Crystal & Space group & Functional & Result \\
\hline
CoFeCuGe$_{2}$ & #51 & GGA-PBEsol & mean density of states in a window of roughly ±0.4 eV centred on E$_{F}$ 0.662 states/eV per atom; modulus of rigidity (Hill average) 97.64 GPa; Hill-averaged Young's modulus 250.2 GPa; VRH Poisson's ratio 0.281 \\
Li2UN2 & P-3m1 & PBEsol+D4 & mean density of states in a window of roughly ±0.4 eV centred on E$_{F}$ 0.840 states/eV per atom; spin polarization near the Fermi level 50.21 %; largest on-site spin moment 1.244 μB \\